First-principles data

Formula; Space group; Case; Theory; Remark; Isotropic hyperfine parameter a for zirconium-91 [MHz]
monoclinic ZrO2; P21/c; Si on Zr's site, charge +1, spin 1/2, about C1 symmetry, nucleus: Zr with 7 O at 2.04 to 2.30 Å, 3.51 Å from the atom with the most spin; r2SCAN on HSE06 geometries; "the isotropic part is numerically unsure by about 3 MHz; the isotropic part lacks core polarization; in a test radical the isotropic part was over 25% off the all-electron value"; 3.25